crystal, space group, case, method, remark, result
Ta4NbMo5, P4/mmm, -, MACE-MPA-0 (machine-learned potential), -, elastic constant C44 47.50 GPa; Poisson's ratio (Hill average) 0.369; longitudinal speed of sound in a polycrystal 5.396 km/s; transverse speed of sound in a polycrystal 2.456 km/s; elastic Debye temperature 321.2 K
Rh-Pd compound RhPd, "P3m1, no. 156", "(11-20) slab, 9.5 Å thick", rMGGAC, -, work function 4.62 eV
lead selenide Pb2Se5, "P1, no. 1", -, HSE06, -, computed widest gap near the Fermi level 0.815 eV; computed gap between filled and empty levels 0.815 eV
Ba-Pd-Sn compound BaPdSn, "P213, no. 198", "(001) slab, 10.6 Å thick", HSE06, doubtful: it includes the strain energy of another functional's geometry, surface energy 0.74 J/m2
TiZrHfTe3Se3, "Cm, no. 8", -, r²SCAN+D3(BJ), -, density of states within about 0.4 eV of the Fermi level 0.273 states/eV per atom; energy of mixing from HfZrTiTe6 and HfZrTiSe6 in the Cm structure 1.641 meV/atom
BaSe2O5, C2/c, "sheet, 2 layers", PBEsol+D3, -, ionization potential 6.22 eV
bismuth selenide Bi3Se4, "R-3m, no. 166", "gallium substituting for bismuth (site 2 of 2), 1 out of 12", rev-vdW-DF2, -, substitution energy -0.51 eV
strontium beryllium nitride SrBe2N2, "I4/mcm, no. 140", "(100) slab, 11.2 Å thick", LDA, -, ionization potential 5.06 eV
cesium tetrabromogallate, "Pnma, no. 62", "(100) slab, 18.2 Å thick", PBEsol, -, ionization potential 6.59 eV
Ba-Pd-In compound BaPdIn, "C2/m, no. 12", "(010) slab, 4.7 Å thick", PBEsol, -, surface energy 0.82 J/m2
Pu-Al compound PuAl2, "Fd-3m, no. 227", -, PBEsol+D3(BJ)-ATM, -, computed gap between filled and empty levels 0.033 eV
Sn3GeS3Se5, "Pm, no. 6", "chlorine substituting for selenium (site 1 of 5), 1 out of 10", rVV10, -, computed gap between filled and empty levels 0.000 eV